* ordered ZnSn0.5Si0.5SbP (P1): r²SCAN+rVV10 (remark: doubtful: it includes the strain energy of another functional's geometry) energy of formation -0.14 eV per atom
* YAg4In (F-43m): SCAN+rVV10 energy of formation -0.29 eV per atom
* MgTiRhIn (F-43m): optB88-vdW energy of formation -0.36 eV per atom
* Au4Cd2Sn3BiSb2 (I-42m): MS1 energy of formation -0.17 eV per atom
* CaFeS2O8 (C2/m): AM05 (remark: doubtful: it includes the strain energy of another functional's geometry) energy of formation -1.68 eV per atom
* WMoSi3C5 (R3m): HSE06 energy of formation 0.24 eV per atom
* HgCd2SSe2 (P3m1): PBEsol+D3 energy of formation -0.46 eV per atom
* ordered In0.5Al0.5Sn (P4/mmm): PBEsol energy of formation 0.05 eV per atom
* Hf4RhZn (P4/mmm): r2SCAN energy of formation -0.43 eV per atom
* Hf2Zr3Rh (R-3m): HSE06 (remark: doubtful: it includes the strain energy of another functional's geometry) energy of formation -0.25 eV per atom
* Pb3CdTeS3 (Pmmm): r²SCAN+rVV10+SOC energy of formation -0.51 eV per atom
* AuCuIn4 (I422): r2SCAN energy of formation -0.10 eV per atom
* ordered ZrTa0.5Nb0.5Ge (Immm): PET-OMat-S (machine-learned potential) energy of formation -0.67 eV per atom
* MgAuPdZn (F-43m): rSCAN energy of formation -0.54 eV per atom
* CaMg3La2 (P4/mmm): optPBE-vdW energy of formation -0.11 eV per atom
* Rb2CdSnCl6 (R-3): LDA energy of formation -1.60 eV per atom